Calculated properties

beta-Si₃N₄, point defect Ge_N, charge -2, spin 1/2, on the N site with 3 Si at a mean 1.74 Å, about Cs symmetry, nucleus: N with 3 Si at 1.72 to 1.76 Å, 3.09 Å from the atom with the most spin
functional: DD-PBE0 on HSE06 geometries
remark: this charge is never the stable one
isotropic hyperfine parameter A_iso of ¹⁴N: 29.0 MHz
b(¹⁴N) in A∥ = a + 2b: 1.77 MHz
e²Qq/h (¹⁴N): -2.30 MHz
net unpaired spin inside the atomic Voronoi polyhedron: 0.058 electrons